Simulation summary

DD-PBE0 on HSE06 geometries predicts that Fe_i in GaN (charge +2, spin 2, about Cs symmetry, nucleus: Ga with 4 N at 1.93 to 1.99 Å, 3.91 Å from the atom with the most spin) has a quadrupole coupling eQVzz/h of ⁶⁹Ga of 19.3 MHz and a net spin on the atom (in its Voronoi cell) of 0.016 electrons.
hybrid DFT (HSE06) predicts that As on O's site in β-Ga2O3 (C2/m) (charge +2, spin 1/2, on the O site with 3 Ga at a mean 1.91 Å, about C1 symmetry, nucleus: Ga with 3 O at 1.80 to 1.84 Å and 1 As at 2.31 Å, 2.31 Å from the atom with the most spin) (remark: this charge is never the stable one) has a quadrupole coupling eQVzz/h of ⁶⁹Ga of 22.5 MHz, a field-gradient asymmetry η of 0.56, a net spin on the atom (in its Voronoi cell) of 0.005 electrons, a net s spin on the atom (in its PAW sphere) of -0.003 electrons, a net p spin on the atom (in its PAW sphere) of -0.004 electrons and a net d spin on the atom (in its PAW sphere) of 0.003 electrons.
r2SCAN on HSE06 geometries gives the F_i–H_i complex in InGaZnO4 (P2/m) (Ga and Zn ordered in rows, charge +1, spin 1/2, about C1 symmetry, nucleus: Ga with 4 O at 1.81 to 1.86 Å, 2.6 Å from the atom with the most spin) (remark: a lower, rearranged state exists) a quadrupole coupling eQVzz/h of ⁶⁹Ga of 16.5 MHz and a net spin on the atom (in its Voronoi cell) of -0.006 electrons.